formula  symmetry  system  theory  remark  mean radial displacement of the defect's first coordination shell (positive outward) [Å]  maximum atomic displacement in the host lattice [Å]
BaGa intermetallic  P6_3/mmc  neutral Ga monovacancy, supercell of 24 atoms  DFT (r2SCAN)  -  0.072  1.157
lanthanum cobalt copper oxide La2CoCuO6  R-3  neutral Co-on-Cu antisite, supercell of 40 atoms  DFT-PBEsol  -  -0.055  0.069
Cd6SSeTe4  Cm  neutral Cd monovacancy (site 2 of 6), supercell of 24 atoms  DFT-PBEsol  -  -0.268  0.363
MoMnNi14 intermetallic  P4/mmm  neutral Mn-on-Ni antisite (site 5 of 5), supercell of 32 atoms  DFT (r2SCAN)  -  0.022  0.057
TiTa3Co7Cu  P3m1  neutral Co vacancy (next to 6 Co), 36-atom cell  DFT (r2SCAN)  doubtful  -0.072  0.080
francium rubidium silver antimonide FrRb2Ag3Sb2  R-3m  neutral Fr-on-Rb antisite, supercell of 32 atoms  DFT (r2SCAN)  -  0.046  0.120
La2Rh4ZnGe3  P-4m2  neutral Rh-on-Ge antisite (5-fold site), 30-atom cell  DFT (r2SCAN)  -  0.056  0.357
potassium tin sulfide K2Sn2S5  C2/c  neutral S monovacancy (site 1 of 3), supercell of 36 atoms  hybrid DFT (HSE06)  -  -0.293  0.350
zirconium gallium carbide Zr4GaC3  P6_3/mmc  neutral Zr monovacancy (3-fold site), supercell of 48 atoms  DFT (r2SCAN)  -  0.205  0.667
Zn2SSe  Pmc21  neutral Zn vacancy (site 4 of 4), 32-atom cell  DFT (r2SCAN)  -  -0.024  0.132
ScNbPd6 intermetallic  P4/mmm  neutral Nb monovacancy, supercell of 32 atoms  DFT (r2SCAN)  -  0.011  0.033
Ti4TaAl5 intermetallic  P2/m  neutral Al monovacancy (site 1 of 3), supercell of 30 atoms  DFT (r2SCAN)  -  0.000  0.051
Ga7AlAs7Sb  R3m  neutral Sb-on-Ga antisite (site 3 of 7), supercell of 48 atoms  DFT (r2SCAN)  -  0.274  0.307
Au4AgCu2Sn5  P3m1  neutral Ag-on-Sn antisite (site 5 of 5), 36-atom cell  DFT (r2SCAN)  -  0.004  0.111
MgPt6Pd intermetallic  Fm-3m  neutral Pt-on-Pd antisite, supercell of 32 atoms  DFT (r2SCAN)  -  0.001  0.003
thallium zirconium sulfide Tl2ZrS3  P2_1/m  neutral Zr monovacancy, supercell of 24 atoms  r2SCAN+rVV10  -  0.294  0.849